| Formula | Method | Remark | Harmonic Gibbs free energy of adsorption at 10 Pa and 200 °C [eV] | Harmonic Gibbs free energy of adsorption at 10 Pa and 300 °C [eV] | Harmonic Gibbs free energy of adsorption at 10 Pa and 400 °C [eV] |
|---|---|---|---|---|---|
| C₆H₆* on W(110) | optB88-vdW//rev-vdW-DF2 | the same calculation in rev-vdW-DF2 missed its lab check on binding energies | -1.11 | -0.85 | -0.59 |
| Ru(EtCp)2 adsorbed on Ru/Si-terminated CsCl-type RuSi(110) | r²SCAN+rVV10//rev-vdW-DF2 | the same calculation in rev-vdW-DF2 missed its lab check on binding energies | 0.28 | 0.55 | 0.82 |
| Si₃H₈ on Si-terminated TiSi(210) (b < c < a setting) | optB88-vdW//rev-vdW-DF2 | the same calculation in rev-vdW-DF2 missed its lab check on binding energies; an adsorbate has partly split | -0.70 | -0.39 | -0.07 |
| SiH3OC(CH3)(CHC(CH3)(O)) adsorbed on Ru(10-11) | r²SCAN+rVV10//rev-vdW-DF2 | the same calculation in rev-vdW-DF2 missed its lab check on binding energies; a lower, chelated state may have been missed; some starts fell apart, so it may be short-lived | -0.04 | 0.23 | 0.51 |
| SiCl4 adsorbed on Si/Ti-terminated C54-TiSi2(131) (axes a < b < c) | rev-vdW-DF2 | this method missed its lab check on binding energies | 0.39 | 0.62 | 0.85 |
| CH₂CHI* on Cu(111) | optB88-vdW//rev-vdW-DF2 | the same calculation in rev-vdW-DF2 missed its lab check on binding energies | 0.57 | 0.80 | 1.04 |
| MoCp2Cl2 adsorbed on Mo(110) | optB88-vdW//rev-vdW-DF2 | the same calculation in rev-vdW-DF2 missed its lab check on binding energies; some starts fell apart, so it may be short-lived | -1.90 | -1.61 | -1.33 |
| SiClI₃/IrSi(011), Si-terminated, axes b < a < c | optB88-vdW//rev-vdW-DF2 | the same calculation in rev-vdW-DF2 missed its lab check on binding energies; some starts fell apart, so it may be short-lived | 0.36 | 0.62 | 0.88 |
| CO on Si-terminated NbSi₂(10-12) | r²SCAN+rVV10//rev-vdW-DF2 | the same calculation in rev-vdW-DF2 missed its lab check on binding energies | -0.32 | -0.09 | 0.13 |
| CH₃C(CH₂)NH₂ on Si-terminated NiSi₂(111) | rev-vdW-DF2 | this method missed its lab check on binding energies | 0.16 | 0.42 | 0.67 |
| surface-bound Al(N(CH₃)₂)Br₂ on Al₃Ta (110), Al-terminated | r²SCAN+rVV10//rev-vdW-DF2 | the same calculation in rev-vdW-DF2 missed its lab check on binding energies | -1.52 | -1.23 | -0.94 |
| SiBr₂Cl₂(ads) on Si-terminated MoSi₂(112), tetragonal phase | optB88-vdW//rev-vdW-DF2 | the same calculation in rev-vdW-DF2 missed its lab check on binding energies | 0.70 | 0.96 | 1.21 |